We ran SCAN on orthorhombic NbTa2Ge6 [No. 21] and found that its near-Fermi-level density of states (DOS, window half-width ≈ 0.2 eV) is 0.375 states/eV per atom. We ran r2SCAN meta-GGA on orthorhombic nickel germanide [No. 62] and found that its near-Fermi-level density of states (DOS, window half-width ≈ 0.2 eV) is 0.270 states/eV per atom. When the monoclinic Ni3Pt2 (100) surface [No. 12] (thickness t = 7.5 Å) is calculated with DFT (PBEsol), the near-Fermi-level density of states (DOS, window half-width ≈ 0.2 eV) is 1.719 states/eV per atom, the spin polarization P close to the Fermi level is -72.86 % and the largest on-site spin moment is 0.856 μ_B. We ran DFT-LDA on orthorhombic Nb2AsP [No. 44] (remark: doubtful) and found that its near-Fermi-level density of states (DOS, window half-width ≈ 0.2 eV) is 0.186 states/eV per atom and its average v_F is 3.030 10⁵ m/s.